Computed values

RPA@r2SCAN gives the magnesium hafnium nitride MgHf3N4 (space group #221) an E_f of -1.71 eV atom⁻¹.
AM05 gives intermetallic ScZrRuCu (space group #216) an E_f of -0.38 eV atom⁻¹.
MACE-MPA-0+D3(BJ) (machine-learned potential) predicts that the calcium magnesium sulfide CaMg2S3 (space group #164) has an E_f of -1.83 eV atom⁻¹.
DFT (LDA) predicts that In2Al5As4Bi3 (space group #160) has an E_f of -0.17 eV atom⁻¹.
hybrid DFT (HSE06) predicts that NaIBr2 (space group #194) has an E_f of -0.95 eV atom⁻¹.
DFT (r2SCAN) predicts that intermetallic MoRuAg (space group #107) has an E_f of 0.35 eV atom⁻¹.
DFT (r2SCAN) predicts that RuPdSi2 (space group Pmc21) has an E_f of -0.62 eV atom⁻¹.
hybrid DFT (HSE06) predicts that W2Mo3 (space group I4/mmm) has an E_f of 0.00 eV atom⁻¹.